Compound, Space group, Case, Functional, Remark, Surface formation energy [J m⁻²]
La2 Lu1 O6 Y1, Cm, "(010) slab, 7.6 Å film", DFT (PBE), -, 0.95
Si1 Ti1 Y1, P4/nmm, "(100) slab, 4.0 Å film", DFT (PBE), -, 1.48
Ge1 Ni2 Si1 Ti2, P21/m, "(010) slab, 7.3 Å film", MACE-MPA-0 (machine-learned potential), -, 2.24
ilmenite-type LiNbO3, -, "(10-11) slab, 17.3 Å film", vdW-DF2, doubtful: it includes the strain energy of another functional's geometry, 0.89